| Compound | System | Method | Remark | Result |
|---|---|---|---|---|
| amorphous organosilicate dielectric (SiCOH) averaging 0.67 methyl groups per silicon atom (simulated as Si27C18O45H54) | reaction Si-O + HF → Si-F + H-O of one molecule with one Si-O bond, r(Si–O) = 1.64 Å, θ(Si–O–Si) = 134°, one bond selected for low E_product, attacked Si CN = 3 (O) + 1 (C), leaving O CN = 2 (Si) | r²SCAN+rVV10 | the glass is a bond-switching model | calculated zone-centre energy gap of the cell prior to the molecule's arrival 6.23 eV; calculated reactant-state energy gap of the cell at the Gamma point (molecule alongside) 6.15 eV; calculated electronic gap of the cell at k = 0 in the transition state (TS) 6.12 eV; calculated Γ–Γ gap of the periodic cell in the product configuration 6.23 eV |
| amorphous AlN | reaction Al-N + H2O → Al-OH + H-N of one molecule with one Al-N bond, at one 1.86 Å bond picked for a low product, with the attacked Al bonded to 4 N, and the leaving N to 4 Al at angles of 94°, 101° and 139° to the bond | PBE0-D3(BJ) on r²SCAN+rVV10 geometries | a learned potential made the glass | calculated zone-centre energy gap of the cell prior to the molecule's arrival 4.45 eV |
| hydrogenated amorphous carbon (a-C:H) with 36% H (modelled as C96H54) | reaction C=C + HF → C(F)-CH of one molecule with one C=C bond, at one 1.34 Å bond picked for a low transition state, with the attacked C bonded to 3 C, and the double bond's other C to 1 H and 2 C at angles of 116° and 128° to the bond | PBE0-D3(BJ) on r²SCAN+rVV10 geometries | the glass is a bond-switching model | calculated zone-centre energy gap of the cell prior to the molecule's arrival 4.30 eV; calculated reactant-state energy gap of the cell at the Gamma point (molecule alongside) 4.29 eV; calculated electronic gap of the cell at k = 0 in the transition state (TS) 2.73 eV; calculated Γ–Γ gap of the periodic cell in the product configuration 4.30 eV |
| amorphous SiC:H with a hydrogen content of 42 at.% (simulation cell Si40C44H60) | reaction Si-H + HCl → Si-Cl + H2 of one molecule with one Si-H bond, one typical 1.48 Å bond, first coordination shell of the target Si: 1 × H at 1.48 Å and 3 × C at 1.85, 1.87, 1.89 Å, leaving H 1-fold coordinated by Si | PBE0-D3(BJ) on r²SCAN+rVV10 geometries | the glass is a bond-switching model | calculated zone-centre energy gap of the cell prior to the molecule's arrival 4.57 eV; calculated reactant-state energy gap of the cell at the Gamma point (molecule alongside) 4.55 eV; calculated electronic gap of the cell at k = 0 in the transition state (TS) 3.79 eV; calculated Γ–Γ gap of the periodic cell in the product configuration 4.58 eV |
| a-SiO2 | reaction Si-O + HF → Si-F + H-O of one molecule with one Si-O bond, one scissile bond of 1.62 Å selected for a low-lying transition state, with 4 O around the target Si and 2 Si around the leaving O, whose other bond is at 128° to it | PBE0-D3(BJ) on r²SCAN+rVV10 geometries | a learned potential made the glass | calculated zone-centre energy gap of the cell prior to the molecule's arrival 8.30 eV; calculated reactant-state energy gap of the cell at the Gamma point (molecule alongside) 8.30 eV; calculated Γ–Γ gap of the periodic cell in the product configuration 8.21 eV |
| a-Ta2O5 | reaction Ta-O + NH3 → Ta-NH2 + H-O of one molecule with one Ta-O bond, single typical site: bond length 2.07 Å, Ta under attack with 6 O neighbors, departing O with 3 Ta neighbors and angles to the bond of 106° and 106° | PBE0-D3(BJ) on r²SCAN+rVV10 geometries | a learned potential made the glass; the attacked bond doesn't fully break; a higher saddle may lie on the way | calculated electronic gap of the cell at k = 0 in the transition state (TS) 5.54 eV |
| a-SiCN:H with 39 at.% H (modeled as Si36N22C28H54) | reaction Si-N + HCl → Si-Cl + H-N of one molecule with one Si-N bond, at one 1.77 Å bond picked for a low transition state, with the attacked Si bonded to 1 H, 1 N and 2 C, and the leaving N to 1 H and 2 Si at angles of 114° and 121° to the bond | PBE0-D3(BJ) on r²SCAN+rVV10 geometries | the glass is a bond-switching model; the highest of 2 saddles; a higher saddle may lie on the way | calculated electronic gap of the cell at k = 0 in the transition state (TS) 5.62 eV |
| hydrogenated silicon nitride glass (SiN:H, H atomic fraction 20%) represented by Si44N62H26 | reaction Si-N + H2S → Si-SH + H-N of one molecule with one Si-N bond, one representative bond, length 1.77 Å, reacting Si center with 1 H and 3 N neighbors, departing N with 3 Si at 106° and 126° relative to the bond | PBE0-D3(BJ) on r²SCAN+rVV10 geometries | the glass is a bond-switching model | calculated zone-centre energy gap of the cell prior to the molecule's arrival 6.19 eV; calculated reactant-state energy gap of the cell at the Gamma point (molecule alongside) 5.37 eV; calculated Γ–Γ gap of the periodic cell in the product configuration 5.17 eV |